{"formula": "the reaction SiF3I* → SiF2I* + F* on Co/Si-terminated CoSi2(110)", "xc": "harmonic transition-state theory on optB88-vdW//rev-vdW-DF2", "remark": "the same calculation in rev-vdW-DF2 missed its lab check on barriers; the path may rise further; only an estimate, as no saddle converged", "decadic logarithm of the forward rate coefficient in s⁻¹ at 200 °C": 8.7, "decadic logarithm of the forward rate coefficient in s⁻¹ at 300 °C": 9.2, "decadic logarithm of the forward rate coefficient in s⁻¹ at 400 °C": 9.7, "300 °C reverse rate constant per site at unit coverages, log10(k/s⁻¹)": 2.4, "reactive sticking coefficient at 300 °C (log10)": -2.2}
{"formula": "reaction Al(CH3CH(CH2)CH3)Cl* → AlCl* + CH3CH(CH2)CH3* on Al-terminated D023-ZrAl3(110)", "xc": "harmonic transition-state theory on r2SCAN+rVV10//rev-vdW-DF2", "remark": "the same calculation in rev-vdW-DF2 missed its lab check on barriers", "decadic logarithm of the forward rate coefficient in s⁻¹ at 200 °C": 6.5, "decadic logarithm of the forward rate coefficient in s⁻¹ at 300 °C": 7.5, "decadic logarithm of the forward rate coefficient in s⁻¹ at 400 °C": 8.2, "300 °C reverse rate constant per site at unit coverages, log10(k/s⁻¹)": 10.4}
{"formula": "splitting of adsorbed Rh(acac)(CO)2 into Rh(CH3C(O)CHC(CH2)O)(CO)2* and H* on Rh(211) with a preadsorbed B density of 11.2 per nm²", "case": "1.78 nm² cell, acac: acetylacetonate", "xc": "harmonic transition-state theory on r2SCAN+rVV10//rev-vdW-DF2", "remark": "the same calculation in rev-vdW-DF2 missed its lab check on clean surfaces' barriers; the surface itself rearranges; the slab's lower magnetic state isn't used; may be too fast, as any rise to the separated fragments isn't counted", "decadic logarithm of the forward rate coefficient in s⁻¹ at 200 °C": 9.0, "decadic logarithm of the forward rate coefficient in s⁻¹ at 300 °C": 9.5, "decadic logarithm of the forward rate coefficient in s⁻¹ at 400 °C": 9.9}
{"formula": "elementary step *CH3NC(CH3)N → *CH3CNCH3 + *N on the Ni/Si-terminated (010) facet of NiSi in the cell setting with b < a < c", "xc": "harmonic transition-state theory on r2SCAN+rVV10//rev-vdW-DF2", "remark": "the same calculation in rev-vdW-DF2 missed its lab check on barriers", "decadic logarithm of the forward rate coefficient in s⁻¹ at 200 °C": 2.2, "decadic logarithm of the forward rate coefficient in s⁻¹ at 300 °C": 4.0, "decadic logarithm of the forward rate coefficient in s⁻¹ at 400 °C": 5.2, "300 °C reverse rate constant per site at unit coverages, log10(k/s⁻¹)": -1.4}
{"formula": "reaction TiCpCl3* → TiCl3* + (Cp)* on Si/Ti-terminated Ti5Si3(0001)", "xc": "harmonic transition-state theory on RPBE//rev-vdW-DF2", "remark": "the program warned about an electronic state; it probably has a faster way to split; the saddle is mainly another motion than the bond's breaking", "decadic logarithm of the forward rate coefficient in s⁻¹ at 200 °C": -1.7, "decadic logarithm of the forward rate coefficient in s⁻¹ at 300 °C": 1.0, "decadic logarithm of the forward rate coefficient in s⁻¹ at 400 °C": 2.9, "300 °C reverse rate constant per site at unit coverages, log10(k/s⁻¹)": -11.2, "reactive sticking coefficient at 300 °C (log10)": -8.9}
{"formula": "reaction C6H6* → CHCHCHCHCHCH* on Pt(111)", "xc": "harmonic transition-state theory on RPBE//rev-vdW-DF2", "decadic logarithm of the forward rate coefficient in s⁻¹ at 200 °C": -5.9, "decadic logarithm of the forward rate coefficient in s⁻¹ at 300 °C": -2.5, "decadic logarithm of the forward rate coefficient in s⁻¹ at 400 °C": -0.1, "log10 of the reverse rate constant in s⁻¹ at 300 °C": 6.0, "reactive sticking coefficient at 300 °C (log10)": -18.7}
{"formula": "the reaction Ru(tmm)(CO)3* → Ru(CO)3* + tmm* on Al-terminated RuAl(100) precovered with 6.2 CH3 per nm²", "case": "1.61 nm² cell, tmm: trimethylenemethane", "xc": "harmonic transition-state theory on rev-vdW-DF2", "remark": "this method missed its lab check on clean surfaces' barriers; a lower path may have been missed; DFT didn't follow the whole path; the saddle is mainly another motion than the bond's breaking; may be too fast, as any rise to the separated fragments isn't counted", "decadic logarithm of the forward rate coefficient in s⁻¹ at 200 °C": -3.7, "decadic logarithm of the forward rate coefficient in s⁻¹ at 300 °C": -1.1, "decadic logarithm of the forward rate coefficient in s⁻¹ at 400 °C": 0.8, "log10(reaction probability per collision from the gas) at 300 °C, site blocking by the layer ignored": -13.9}
{"formula": "the reaction MoO(C6H6)* → MoO* + C6H6* on Mo(321)", "xc": "harmonic transition-state theory on rev-vdW-DF2", "remark": "this method missed its lab check on barriers; an adsorbate's ring lies on the surface, and has nearly left its metal; no saddle was found on the path", "decadic logarithm of the forward rate coefficient in s⁻¹ at 200 °C": 9.1, "decadic logarithm of the forward rate coefficient in s⁻¹ at 300 °C": 9.9, "decadic logarithm of the forward rate coefficient in s⁻¹ at 400 °C": 10.6}
{"formula": "the reaction CH3CH(CH3)OH* → CH3CH(CH3)O* + H* on Ru(0001) precovered with 1.9 chd per nm²", "case": "1.59 nm² cell, chd: 1,3-cyclohexadiene", "xc": "harmonic transition-state theory on RPBE//rev-vdW-DF2", "remark": "may be too fast, as any rise to the separated fragments isn't counted; the reactant is unbound in this method, so this means little", "decadic logarithm of the forward rate coefficient in s⁻¹ at 200 °C": 7.6, "decadic logarithm of the forward rate coefficient in s⁻¹ at 300 °C": 8.5, "decadic logarithm of the forward rate coefficient in s⁻¹ at 400 °C": 9.1}
{"formula": "decomposition of surface-bound N2O to surface-bound N2 and O on Ir(111) with 2.9 coadsorbed CH2CHCH2 per nm²", "case": "surface cell area 1.03 nm²", "xc": "harmonic transition-state theory on rev-vdW-DF2", "remark": "this method missed its lab check on clean surfaces' barriers", "decadic logarithm of the forward rate coefficient in s⁻¹ at 200 °C": 12.9, "decadic logarithm of the forward rate coefficient in s⁻¹ at 300 °C": 12.9, "decadic logarithm of the forward rate coefficient in s⁻¹ at 400 °C": 13.0, "300 °C reverse rate constant per site at unit coverages, log10(k/s⁻¹)": -4.2, "log10(reaction probability per collision from the gas) at 300 °C, site blocking by the layer ignored": 0.0}
{"formula": "Si3H8* + F* → SiH3SiH2SiH2* + HF* on the Si-terminated (10-11) surface of hexagonal MoSi2", "xc": "harmonic transition-state theory on RPBE//rev-vdW-DF2", "remark": "the surface itself rearranges", "log10 k_fwd (s⁻¹ per site, unit coverages) at 200 °C": -6.5, "log10 k_fwd (s⁻¹ per site, unit coverages) at 300 °C": -3.2, "log10 k_fwd (s⁻¹ per site, unit coverages) at 400 °C": -0.9}
{"formula": "the reaction Ni(CH2CHCH2)(Cp)* → Ni(Cp)* + CH2CHCH2* on Ni-terminated δ-Ni2Si(100) (axes b < a < c) precovered with 3.8 Cl per nm²", "case": "1.05 nm² cell", "xc": "harmonic transition-state theory on r2SCAN+rVV10//rev-vdW-DF2", "remark": "the same calculation in rev-vdW-DF2 missed its lab check on clean surfaces' barriers; the layer rearranges into a higher form than its reference, and a lower one may exist; the barrier may be too high, as the path starts above the reactants' lowest state; may be too fast, as any rise to the separated fragments isn't counted", "decadic logarithm of the forward rate coefficient in s⁻¹ at 200 °C": 6.8, "decadic logarithm of the forward rate coefficient in s⁻¹ at 300 °C": 8.0, "decadic logarithm of the forward rate coefficient in s⁻¹ at 400 °C": 8.8}
{"formula": "surface reaction Ni(CH2CHCH2)* + H* → Ni* + CH3CHCH2* on the Al-terminated Ni2Al3(10-11) surface", "xc": "harmonic transition-state theory on optB88-vdW//rev-vdW-DF2", "remark": "the same calculation in rev-vdW-DF2 missed its lab check on barriers; the surface itself rearranges; the saddle is only one stage's, and another may be higher; DFT didn't follow the whole path", "log10 k_fwd (s⁻¹ per site, unit coverages) at 200 °C": -2.2, "log10 k_fwd (s⁻¹ per site, unit coverages) at 300 °C": 0.3, "log10 k_fwd (s⁻¹ per site, unit coverages) at 400 °C": 2.0}
{"formula": "the reaction Al(N(CH3)2)2(Me-amd)* → Al(N(CH3)2)2* + Me-amd* on Al/Cu-terminated θ-CuAl2(101)", "case": "Me-amd: N,N'-dimethylacetamidinate", "xc": "harmonic transition-state theory on optB88-vdW//rev-vdW-DF2", "remark": "the same calculation in rev-vdW-DF2 missed its lab check on barriers; the surface itself rearranges", "decadic logarithm of the forward rate coefficient in s⁻¹ at 200 °C": 8.2, "decadic logarithm of the forward rate coefficient in s⁻¹ at 300 °C": 9.3, "decadic logarithm of the forward rate coefficient in s⁻¹ at 400 °C": 10.1, "300 °C reverse rate constant per site at unit coverages, log10(k/s⁻¹)": 10.6, "reactive sticking coefficient at 300 °C (log10)": 0.0}
{"formula": "bond cleavage in CoCl2* yielding CoCl* and Cl* on the Al/Co-terminated (110) facet of CoAl decorated with Co adatoms at 17.6 nm⁻²", "case": "surface cell area 0.91 nm²", "xc": "harmonic transition-state theory on optB88-vdW//rev-vdW-DF2", "remark": "the same calculation in rev-vdW-DF2 missed its lab check on clean surfaces' barriers; it may split as it lands; the barrier may be too high, as the path starts above the reactants' lowest state", "decadic logarithm of the forward rate coefficient in s⁻¹ at 200 °C": 9.0, "decadic logarithm of the forward rate coefficient in s⁻¹ at 300 °C": 9.7, "decadic logarithm of the forward rate coefficient in s⁻¹ at 400 °C": 10.1}
{"formula": "surface step Al(CH3)2ClI* + Cu* → Al(CH3)ClI* + Cu(CH3)* on the Al/Cu-terminated (001) surface of η2-CuAl, indexed with axes b < c < a", "xc": "harmonic transition-state theory on RPBE//rev-vdW-DF2", "log10 k_fwd (s⁻¹ per site, unit coverages) at 200 °C": -0.8, "log10 k_fwd (s⁻¹ per site, unit coverages) at 300 °C": 1.5, "log10 k_fwd (s⁻¹ per site, unit coverages) at 400 °C": 3.1, "300 °C reverse rate constant per site at unit coverages, log10(k/s⁻¹)": -2.8}
{"formula": "OH* decomposition into H* and O* on the Si-terminated (112) surface of the tetragonal polymorph of WSi2 precovered with 14.5 O atoms per nm²", "case": "surface cell area 1.24 nm²", "xc": "harmonic transition-state theory on r2SCAN+rVV10//rev-vdW-DF2", "remark": "the same calculation in rev-vdW-DF2 missed its lab check on clean surfaces' barriers; the surface itself rearranges; the layer rearranges into a higher form than its reference, and a lower one may exist; the layer has a lower arrangement that the search missed; the layer rearranges into a lower form than its reference; may include a further rebuilding of the surface", "decadic logarithm of the forward rate coefficient in s⁻¹ at 200 °C": -7.5, "decadic logarithm of the forward rate coefficient in s⁻¹ at 300 °C": -4.0, "decadic logarithm of the forward rate coefficient in s⁻¹ at 400 °C": -1.5}
{"formula": "ligand dissociation step AlH2(Me-amd)(ad) → AlH2(ad) + Me-amd(ad) on copper (111)", "case": "Me-amd: N,N'-dimethylacetamidinate", "xc": "harmonic transition-state theory on optB88-vdW//rev-vdW-DF2", "remark": "the same calculation in rev-vdW-DF2 missed its lab check on barriers; DFT didn't follow the whole path", "decadic logarithm of the forward rate coefficient in s⁻¹ at 200 °C": 6.6, "decadic logarithm of the forward rate coefficient in s⁻¹ at 300 °C": 7.8, "decadic logarithm of the forward rate coefficient in s⁻¹ at 400 °C": 8.6, "reactive sticking coefficient at 300 °C (log10)": -1.7}
{"formula": "SiClF3* scission to SiClF2* + F* on Si-terminated ZrSi2 (021) (axis convention c < a < b)", "xc": "harmonic transition-state theory on optB88-vdW//rev-vdW-DF2", "remark": "the same calculation in rev-vdW-DF2 missed its lab check on barriers; the saddle is mainly another motion than the bond's breaking", "decadic logarithm of the forward rate coefficient in s⁻¹ at 200 °C": 8.3, "decadic logarithm of the forward rate coefficient in s⁻¹ at 300 °C": 8.9, "decadic logarithm of the forward rate coefficient in s⁻¹ at 400 °C": 9.3, "300 °C reverse rate constant per site at unit coverages, log10(k/s⁻¹)": 2.1, "reactive sticking coefficient at 300 °C (log10)": -4.2}
{"formula": "elementary step Si3H8(ads) + I(ads) → SiH3SiH2SiH2(ads) + HI(ads) on Si-terminated Mo3Si(110) at a precoverage of 5.9 I nm⁻²", "case": "surface cell area 1.35 nm²", "xc": "harmonic transition-state theory on rev-vdW-DF2", "remark": "this method missed its lab check on clean surfaces' barriers; it may split as it lands; the layer rearranges into a higher form than its reference, and a lower one may exist", "log10 k_fwd (s⁻¹ per site, unit coverages) at 200 °C": -8.9, "log10 k_fwd (s⁻¹ per site, unit coverages) at 300 °C": -5.4, "log10 k_fwd (s⁻¹ per site, unit coverages) at 400 °C": -3.0}
{"formula": "reaction AlH3(N(CH3)3)* → AlH3* + N(CH3)3* on Al-terminated Al3Ta(110) precovered with 5.7 I per nm²", "case": "surface cell area 1.4 nm²", "xc": "harmonic transition-state theory on optB88-vdW//rev-vdW-DF2", "remark": "the same calculation in rev-vdW-DF2 missed its lab check on clean surfaces' barriers; the layer rearranges into a higher form than its reference, and a lower one may exist; an adsorbed state may be short-lived; the surface itself rearranges; only an estimate, as no saddle converged; may be too fast, as any rise to the separated fragments isn't counted", "decadic logarithm of the forward rate coefficient in s⁻¹ at 200 °C": 1.2, "decadic logarithm of the forward rate coefficient in s⁻¹ at 300 °C": 3.4, "decadic logarithm of the forward rate coefficient in s⁻¹ at 400 °C": 5.0}
{"formula": "the reaction Sc(MeCp)* → Sc(cyclo[C(CH2)CHCHCHCH])* + H* on Sc/Si-terminated ScSi(010) (axes c < a < b)", "xc": "harmonic transition-state theory on r2SCAN+rVV10//rev-vdW-DF2", "remark": "the same calculation in rev-vdW-DF2 missed its lab check on barriers; the barrier may be too low, as DFT didn't follow the whole path", "decadic logarithm of the forward rate coefficient in s⁻¹ at 200 °C": 8.0, "decadic logarithm of the forward rate coefficient in s⁻¹ at 300 °C": 8.7, "decadic logarithm of the forward rate coefficient in s⁻¹ at 400 °C": 9.3, "300 °C reverse rate constant per site at unit coverages, log10(k/s⁻¹)": 5.2}
{"formula": "decomposition of Si3H8* to SiH3SiHSiH3* + H* over silicon-terminated NbSi2(10-12) with preadsorbed chlorine (9.1 atoms/nm²)", "case": "surface cell area 1.53 nm²", "xc": "harmonic transition-state theory on optB88-vdW//rev-vdW-DF2", "remark": "the same calculation in rev-vdW-DF2 missed its lab check on clean surfaces' barriers; the surface itself rearranges; an adsorbed state may be short-lived; it may split as it lands; the layer has a lower arrangement that the search missed; the barrier may be too high, as the path starts above the reactants' lowest state; the layer rearranges into a higher form than its reference, and a lower one may exist; the search may have missed a lower arrangement of the layer; may include a further rebuilding of the surface", "decadic logarithm of the forward rate coefficient in s⁻¹ at 200 °C": -13.5, "decadic logarithm of the forward rate coefficient in s⁻¹ at 300 °C": -9.1, "decadic logarithm of the forward rate coefficient in s⁻¹ at 400 °C": -6.1}
{"formula": "reaction Hf(NH2)Cp2* + H* → Hf(NH2)(Cp)* + CpH* on Hf/N-terminated HfN(100)", "xc": "harmonic transition-state theory on r2SCAN+rVV10//rev-vdW-DF2", "remark": "the same calculation in rev-vdW-DF2 missed its lab check on barriers; the saddle is only one stage's, and another may be higher; a lower path, on which other bonds change too, may exist; the barrier may be far too high, as the path may not begin at the reactant's lowest pose; DFT didn't follow the whole path", "log10 k_fwd (s⁻¹ per site, unit coverages) at 200 °C": -12.8, "log10 k_fwd (s⁻¹ per site, unit coverages) at 300 °C": -8.4, "log10 k_fwd (s⁻¹ per site, unit coverages) at 400 °C": -5.3, "300 °C reverse rate constant per site at unit coverages, log10(k/s⁻¹)": -5.2}